First-principles data

Formula, Symmetry, Functional, Remark, Result
hexagonal Mo2ZnN, "P63/mmc, #194", PET-OMat-S (machine-learned potential), -, elastic constant C44 97.76 GPa; Poisson's ratio (Hill average) 0.342; longitudinal speed of sound in a polycrystal 5.798 km/s; transverse speed of sound in a polycrystal 2.842 km/s; elastic Debye temperature 406.2 K
rhombohedral In2Ga5Sb7, "R3m, #160", PET-OMat-S+D3(BJ) (machine-learned potential), -, elastic constant C44 21.80 GPa; Poisson's ratio (Hill average) 0.278; Vickers hardness (empirical estimate) 3.704 GPa; longitudinal speed of sound in a polycrystal 3.791 km/s; transverse speed of sound in a polycrystal 2.101 km/s; elastic Debye temperature 222.9 K
trigonal Bi2CF2, "P-3m1, #164", r2SCAN+rVV10, -, elastic constant C44 45.46 GPa; Poisson's ratio (Hill average) 0.333
rhombohedral GeSi8C, "R3m, #160", PET-MAD-S 1.6 (machine-learned potential), -, elastic constant C44 56.45 GPa; Poisson's ratio (Hill average) 0.246; Vickers hardness (empirical estimate) 8.901 GPa; longitudinal speed of sound in a polycrystal 7.912 km/s; transverse speed of sound in a polycrystal 4.590 km/s; elastic Debye temperature 574.9 K
tetragonal TaWCo6, "I4mm, #107", EAM (force field), -, elastic constant C44 113.2 GPa; Poisson's ratio (Hill average) 0.391; longitudinal speed of sound in a polycrystal 4.777 km/s; transverse speed of sound in a polycrystal 2.021 km/s; elastic Debye temperature 294.6 K
tetragonal PtAg6, "I4/mmm, #139", PET-OMat-S (machine-learned potential), -, elastic constant C44 40.23 GPa; Poisson's ratio (Hill average) 0.374; longitudinal speed of sound in a polycrystal 3.474 km/s; transverse speed of sound in a polycrystal 1.557 km/s; elastic Debye temperature 201.9 K
Ba2AuNiSb2, P-6m2, MACE-MPA-0 (machine-learned potential), -, elastic constant C44 23.88 GPa; Poisson's ratio (Hill average) 0.272; longitudinal speed of sound in a polycrystal 3.388 km/s; transverse speed of sound in a polycrystal 1.895 km/s; elastic Debye temperature 202.4 K
trigonal Mg3Pd4Al2, "P-3m1, #164", PET-MAD-S 1.6 (machine-learned potential), -, elastic constant C44 43.65 GPa; Poisson's ratio (Hill average) 0.327; longitudinal speed of sound in a polycrystal 4.962 km/s; transverse speed of sound in a polycrystal 2.514 km/s; elastic Debye temperature 337.4 K
rhombohedral ZnPbSSe, "R3m, #160", PET-OMAD-S (machine-learned potential), doubtful: the cell is unstable against strain in DFT, elastic constant C44 26.80 GPa; Poisson's ratio (Hill average) 0.365; longitudinal speed of sound in a polycrystal 3.526 km/s; transverse speed of sound in a polycrystal 1.624 km/s; elastic Debye temperature 195.7 K
dolomite-type MgCdC2O6, "R-3, #148", MACE-MPA-0 (machine-learned potential), -, elastic constant C44 37.20 GPa; Poisson's ratio (Hill average) 0.302; longitudinal speed of sound in a polycrystal 6.395 km/s; transverse speed of sound in a polycrystal 3.408 km/s; elastic Debye temperature 513.8 K
Ir2HgGa, Fm-3m, vdW-DF-cx, -, elastic constant C44 42.49 GPa; Poisson's ratio (Hill average) 0.419; longitudinal speed of sound in a polycrystal 3.960 km/s; transverse speed of sound in a polycrystal 1.477 km/s; elastic Debye temperature 199.5 K
rhombohedral Be2Zn3SSe4, "R3m, #160", MACE-MPA-0 (machine-learned potential), -, elastic constant C44 27.48 GPa; Poisson's ratio (Hill average) 0.295; longitudinal speed of sound in a polycrystal 4.836 km/s; transverse speed of sound in a polycrystal 2.606 km/s; elastic Debye temperature 315.9 K